First-principles data

compound & system & theory & remark & result \\
\hline
wurtzite Ga0.75Sc0.25N containing 50 at.% aluminum relative to total cations & stress-free, one quasi-random Al24Sc12Ga12N48 cell & r2SCAN+rVV10 & - & average Bader charge of Al 2.50 e; average Bader charge of Ga 1.64 e; average Bader charge of Sc 1.89 e; average Bader charge of N -2.13 e \\
the reaction CH2C* → CHC* + H* on Co/Si-terminated CoSi(100) & - & harmonic transition-state theory on RPBE//rev-vdW-DF2 & - & log10(k1/s⁻¹), forward step, T = 200 °C 3.7; log10(k1/s⁻¹), forward step, T = 300 °C 5.4; log10(k1/s⁻¹), forward step, T = 400 °C 6.5; log10 of the reverse reaction rate per site in s⁻¹ at unit coverages and 300 °C 8.2 \\
GaF3(01-12) with one added GaF3 unit & added Ga atom (originally bonded to 6 F) carrying 2 hfac (the surface has 2 F fewer), 2.01 nm² cell & r2SCAN+rVV10 & - & Bader atomic charge of Ga 2.13 e; total Bader charge of the ligands -1.30 e; Δz(Ga), outward positive 0.97 Å; smallest bond length linking the gallium atom to the surface 1.93 Å; number of bonds anchoring the gallium atom to the surface that remain 2 \\
amorphous SiOC (9 at.% C, no H, modeled as Si42C10O64) & one Xe atom, at one cell's bottleneck, in a ring of 12 Si, 1 C and 11 O atoms, centred 2.75 Å from the nearest atom of the undisturbed glass, closest contact Xe to O 2.95 Å, at the transition state & r2SCAN+rVV10 & the glass is a bond-switching model; the top is approximate, as no saddle converged & harmonic vibrational frequency of the guest's highest mode with the glass atoms frozen 110 1/cm; guest harm. vib. freq. (2nd highest, glass fixed) 60 1/cm \\
(Y,Gd):Hf0.5Zr0.5O2, tetragonal P42/nmc, 3.12% Y plus 3.12% Gd cation-site substitution with compensating vacancies on 1.56% of O sites & stress-free, one quasi-random Hf15Zr15YGdO63 cell & DFT-HSE06 & not checked against measurements & orientationally averaged ε∞ 4.55 \\
atomic F surface species on the Si-terminated (110) face of Mo3Si & - & rev-vdW-DF2 & this method missed its lab check on binding energies & Gibbs adsorption energy within the harmonic approximation at 200 °C and 10 Pa -4.09 eV; Gibbs adsorption energy within the harmonic approximation at 300 °C and 10 Pa -3.88 eV; Gibbs adsorption energy within the harmonic approximation at 400 °C and 10 Pa -3.68 eV \\
low-density non-crystalline InGaZnO4 (mass density 4.75 g/cm³) & O atom (bonded to 1 In, 1 Ga and 1 Zn at 1.83 to 2.04 Å), defect-free, quenched sample 2 & DFT-r2SCAN & such values missed their lab check; a learned potential made the glass & nuclear quadrupole coupling constant C_Q of ¹⁷O 5.31 MHz; EFG asymmetry parameter η 0.28 \\
bare Si(100), with buckled dimers (p(2×2)) & Al atom (bonded to 3 C, and to Si of the surface) of intact adsorbed AlEt3, coverage 0.85 per nm² & r2SCAN ΔSCF on r2SCAN+rVV10 geometries & not checked against measurements; at best metastable, as a reacted form is lower & Al 2p3/2 binding energy shift with respect to Al bound to 3 C in gas-phase triethylaluminum -2.31 eV; initial-state part of the Al 2p3/2 shift (relative to Al bonded to 3 C in gaseous AlEt3) -0.07 eV; final-state (screening) part of the Al 2p3/2 shift (relative to Al bonded to 3 C in gaseous AlEt3) -2.24 eV \\
amorphous phase of In-Ga-Zn-O with 2:1:1 cation stoichiometry & O atom (bonded to 2 In and 2 Zn; 2.71 Å from the defect) at interstitial H (charge -1; as H on metal; nearest metals In at 1.8 Å, In at 2.3 Å, Zn at 2.4 Å, Zn at 3.0 Å and Zn at 3.1 Å) & DFT-r2SCAN & such values missed their lab check; a learned potential made the glass; usually not the lowest form at this charge & nuclear quadrupole coupling constant C_Q of ¹⁷O 2.18 MHz; EFG asymmetry parameter η 0.45 \\
adlayer of CoCp on Co/Si-terminated CoSi2(110) & 1.21 nm² cell & rev-vdW-DF2 & - & work function at a coverage of 3.3 per nm² 3.69 eV; mean atoms-in-molecules (Bader) net charge per adsorbate at 3.3 per square nanometre -0.92 e \\
4H-silicon carbide & H at an interstitial site next to N at an interstitial site (H(i)–N(i)), 4H polytype, charge 0, Cs symmetry, local vibrational mode: the 3rd highest of 8, mainly a stretch of C-N & DFT-r2SCAN & - & harmonic ¹⁴N → ¹⁵N isotope shift for the defect N atom -21.0 1/cm; harmonic wavenumber shift on replacing ¹²C with ¹³C at a neighboring site 1.09 Å from the defect H atom -23.8 1/cm \\
bare TiN(100) surface & surface Ti atom (bonded to 5 N, and to N of the adsorbate; 0.1 Å below the adsorbate-free surface's top heavy atom) beside intact adsorbed Zr(NMe2)4, coverage 0.86 per nm² & r2SCAN on r2SCAN+rVV10 geometries & - & Bader effective charge of titanium in the ground state 1.77 e; Bader charge of Ti with the core hole (hole charge included) 1.40 e \\